Simulation summary

1. GeS3Sc6Se2 [C2/m]: PBEsol mean density of states in a window of roughly ±0.4 eV centred on E_F 0.438 states/eV per atom, Hill shear modulus 58.16 GPa, E_VRH 145.3 GPa, Poisson's ratio from the Hill-averaged bulk and shear moduli 0.249, polycrystalline longitudinal sound velocity 6.233 km s⁻¹, polycrystalline transverse sound velocity 3.603 km s⁻¹